Simulation summary

Sr8Sb5Br(001) surface [I-4] by r²SCAN+rVV10 (remark: may be polar) => surface energy per unit area 0.72 J/m²
YPdCu4 [F-43m], (100) surface by DFT (r2SCAN) => surface energy per unit area 1.55 J/m²
CuAlSi2N4(110) surface [I-4] by r²SCAN+rVV10 => surface energy per unit area 3.42 J/m²
KAu4In6(10-11) surface [P-6m2] by DFT (r2SCAN) => surface energy per unit area 0.60 J/m²
tricobalt boride (Co3B) [I4/mcm], (103)-oriented surface by DFT (r2SCAN) => surface energy per unit area 2.51 J/m²
CaSc22TcSe24S24(010) surface [P1] by DFT (r2SCAN) => surface energy per unit area 0.29 J/m²
Hf8N(122) surface [Pnnm] by DFT (r2SCAN) => surface energy per unit area 2.08 J/m²
BiBeO(PO4) [P21/c], (011) surface by DFT (r2SCAN) => surface energy per unit area 0.53 J/m²
Ba2Pd3PtTl2In2(10-1) surface [C2] by DFT (r2SCAN) => surface energy per unit area 0.66 J/m²
Ti5N4(10-12) surface [P-3m1] by DFT (r2SCAN) => surface energy per unit area 2.01 J/m²
Ti2Ir3Al [P-3m1], (10-10) surface by DFT (r2SCAN) => surface energy per unit area 1.71 J/m²
pentaniobium trisilicide (Nb5Si3) [I4/mcm], (111)-oriented surface by DFT (r2SCAN) => surface energy per unit area 2.69 J/m²
RuTeS(001) surface [P21/c] by r²SCAN+rVV10 => surface energy per unit area 1.02 J/m²
L21 Pd2ZrAl(110) surface by DFT (r2SCAN) => surface energy per unit area 1.50 J/m²
Cr4ZrN5 [I4/m], (310) surface by DFT-PBEsol => surface energy per unit area 1.56 J/m²
Ir2Ga2Sn(102) surface [Pcca] by DFT (r2SCAN) (remark: perhaps lowered by a distortion) => surface energy per unit area 1.31 J/m²